crystal	case	method	remark	adsorbate–surface F–Hf bond length [Å]	Δz above the uppermost heavy atom of the adsorbate-free surface [Å]
amorphous HfO2 with 6.7 OH groups/nm²	F atom (bonded to Hf of the surface) of reacted XeF2 (split into Xe (with no bond to the surface) and 2 × F (on Hf)), coverage 0.84 per nm²	r2SCAN+rVV10	one small patch, and a learned potential made the glass; other products may be lower	1.96	-1.5